Computed values

| Compound | Space group | Case | Theory | Remark | Result |
|---|---|---|---|---|---|
| Si3C | P-3m1 | - | r2SCAN meta-GGA | without LO-TO splitting | ω_max(Γ) 737 cm⁻¹ |
| RuNbK2O6 | P4/mmm | - | r2SCAN+SOC | - | D(E) averaged from about 0.2 eV below to about 0.2 eV above EF 0.231 states/eV per atom; max. atomic spin moment ms 1.734 μB; maximum absolute local orbital moment 0.028 μB |
| Al3RuTaTi | Amm2 | - | MACE-MPA-0 (machine-learned potential) | - | lowest ω_opt(Γ) (< 0 if imaginary) 91.25 cm⁻¹ |
| InSiS3 | P-31m | biaxially strained by -1% in the (0001) plane | rVV10 | - | ΔE vs. the undeformed cell 2.113 meV per atom; average in-plane stress (tensile positive) -1.486 GPa |
| CaSn2Te3 | P-3m1 | - | MACE-MPA-0 (machine-learned potential) | - | isotropic shear modulus μ (Hill approximation) 21.10 GPa; VRH-averaged elastic modulus E 53.28 GPa; elastic stiffness c11 62.95 GPa; elastic stiffness c12 18.81 GPa; elastic stiffness c13 28.57 GPa; elastic stiffness c33 59.58 GPa |
| B2NP | P-4m2 | at 6 GPa | DFT-LDA | - | theoretical energy band gap 0.29 eV |
| Hf6NiPt | Pm-3 | - | WC | - | D(E) averaged from about 0.2 eV below to about 0.2 eV above EF 1.165 states/eV per atom |
| PtIrTiMg | I-4m2 | - | MACE-MPA-0 (machine-learned potential) | - | bulk modulus B0 189 GPa |